## Mg₂Rh₂Sr (I4/mmm), neutral H in an interstitial position, vs. pure elements, 25 atoms/cell
optB88-vdW results
remark: doubtful: it includes the strain energy of another functional's geometry
formation energy E_f: -0.45 eV

## F₇KTi₂ (Cmmm), neutral F vacancy defect (site 1 of 3), vs. pure elements, 30 atoms/cell
HSE06 results
remark: doubtful: it includes the strain energy of another functional's geometry
formation energy E_f: 5.38 eV

## AlPtSc (Pnma), neutral Al interstitial, vs. pure elements, 24 atoms/cell
MS-B86bl results
remark: doubtful: it includes the strain energy of another functional's geometry
formation energy E_f: 2.18 eV

## KScSeTe (R3m), neutral Te antisite on the Se site, vs. pure elements, 28 atoms/cell
SevenNet-l3i5 (machine-learned potential) results
formation energy E_f: 0.77 eV

## AuZn (P2₁3), neutral Au vacancy defect, 32-atom cell, Zn-rich growth conditions
HSE06 results
remark: doubtful: it includes the strain energy of another functional's geometry
formation energy E_f: 0.49 eV

## IO₆RhSr (P312), neutral Rh interstitial, vs. pure elements, 27 atoms/cell
SevenNet-0+D3(BJ) (machine-learned potential) results
formation energy E_f: 1.57 eV

## Sc₆SiZn₅ (Cmmm), neutral Sc antisite on the Zn site (site 2 of 3), vs. pure elements, 36 atoms/cell
vdW-DF-cx results
remark: doubtful: it includes the strain energy of another functional's geometry
formation energy E_f: 1.28 eV

## GaLa₃O (C2/m), neutral La vacancy defect (15-fold site), vs. pure elements, 30 atoms/cell
AM05 results
remark: doubtful: it includes the strain energy of another functional's geometry
formation energy E_f: 2.41 eV

## Ti4Zr2C5 (R-3m), neutral Ti interstitial, 33-atom cell, from the pure elements
MS1 results
remark: doubtful: it includes the strain energy of another functional's geometry
formation energy E_f: 1.91 eV

## As₂Sc₆Se₃Si (C2/m), neutral Se vacancy defect (site 1 of 2), vs. pure elements, 36 atoms/cell
LDA results
remark: doubtful: it includes the strain energy of another functional's geometry
formation energy E_f: 4.43 eV

## ordered NiSe₁.₅S₀.₅, neutral S vacancy defect in a sheet, vs. pure elements, 36 atoms/cell
WC results
remark: doubtful: it includes the strain energy of another functional's geometry
formation energy E_f: 1.16 eV

## BaOSZn (Pca2₁), neutral Ba vacancy defect, vs. pure elements, 32 atoms/cell
PBEsol results
formation energy E_f: 7.06 eV

## RuAgCuO4 (Imma), neutral Ag-on-Ru antisite, 28-atom cell, from the pure elements
PBEsol results
remark: doubtful
formation energy E_f: 2.15 eV

## ordered MoS₁.₇₅Te₀.₂₅ (Cm), neutral Te interstitial, vs. pure elements, 24 atoms/cell
MS-B86bl results
remark: doubtful: it includes the strain energy of another functional's geometry
formation energy E_f: 3.49 eV

## MgSeTeZn (R3m), neutral Se antisite on the Te site, vs. pure elements, 28 atoms/cell
HSE06 results
remark: doubtful: it includes the strain energy of another functional's geometry
formation energy E_f: -0.91 eV

## Ga₉SrZn₃ (P1̄), neutral Ga vacancy defect (next to 8 Ga, 2 Sr and 2 Zn), vs. pure elements, 26 atoms/cell
SOGGA results
remark: doubtful: it includes the strain energy of another functional's geometry
formation energy E_f: 0.49 eV

## AuCu₂Sn₃ (P3̄m1), neutral O in an interstitial position, vs. pure elements, 36 atoms/cell
PBEsol results
formation energy E_f: -0.60 eV

## AlMoO₈Sr₄ (Cmmm), neutral Sr vacancy defect (site 1 of 2), vs. pure elements, 28 atoms/cell
r2SCAN+D3(BJ) results
remark: doubtful: it includes the strain energy of another functional's geometry
formation energy E_f: 4.79 eV

## GePdTe (P2₁3), neutral Te antisite on the Ge site, vs. pure elements, 24 atoms/cell
r2SCAN+SOC results
remark: doubtful: it includes the strain energy of another functional's geometry
formation energy E_f: 0.11 eV

## B4PAs2Sb (Pmm2), neutral As vacancy (site 1 of 2), 32-atom cell, from the pure elements
PBEsol results
formation energy E_f: 5.63 eV

## Al₄BaSe₇ (Pc), neutral Se interstitial, vs. pure elements, 24 atoms/cell
vdW-DF2 results
remark: doubtful: it includes the strain energy of another functional's geometry
formation energy E_f: 2.03 eV

## Mn5B3 (Fmmm), neutral B vacancy (9-fold site), 32-atom cell, Mn-rich
BEEF-vdW results
remark: doubtful: it includes the strain energy of another functional's geometry
formation energy E_f: 1.04 eV

## In₅Pt₁₁ (P2/m), neutral Pt vacancy defect (site 1 of 7), 32-atom cell, Pt-rich growth conditions
SOGGA11 results
remark: doubtful: it includes the strain energy of another functional's geometry
formation energy E_f: 1.22 eV

## Hg₆MgTe₇ (Cm), neutral Te interstitial, vs. pure elements, 42 atoms/cell
optPBE-vdW results
remark: doubtful: it includes the strain energy of another functional's geometry
formation energy E_f: 1.59 eV

## Fe₃GaSn₂ (P6/mmm), neutral Fe vacancy defect, vs. pure elements, 36 atoms/cell
r2SCAN+rVV10 results
remark: doubtful: it includes the strain energy of another functional's geometry
formation energy E_f: 1.32 eV

## Nb2WSe2Te4 (P3m1), neutral W-on-Te antisite (site 3 of 4), 36-atom cell, from the pure elements
rVV10 results
formation energy E_f: 3.11 eV

## Nb6C3N (R3), neutral C vacancy (site 2 of 3), 40-atom cell, from the pure elements
PET-OMAD-S (machine-learned potential) results
formation energy E_f: 1.85 eV

## In2PAs (P3m1), neutral P vacancy (site 3 of 4), 48-atom cell, from the pure elements
PET-OMat-S (machine-learned potential) results
formation energy E_f: 2.15 eV

## Bi₅Sr₈Zn (I4̄), neutral Sr interstitial, vs. pure elements, 28 atoms/cell
PBEsol results
remark: doubtful: a label or description may not fit the structure that was computed
formation energy E_f: 0.97 eV

## CsCu₃S₂ (P3̄m1), neutral Cs vacancy defect, vs. pure elements, 36 atoms/cell
PBEsol results
formation energy E_f: 3.16 eV

## CuGaO₄Pd (Imma), neutral Ga antisite on the Cu site, vs. pure elements, 28 atoms/cell
LDA results
remark: doubtful: it includes the strain energy of another functional's geometry
formation energy E_f: -1.93 eV

## CaMg₈Rh₄ (C2/m), neutral B in an interstitial position, vs. pure elements, 26 atoms/cell
PBEsol results
formation energy E_f: 0.65 eV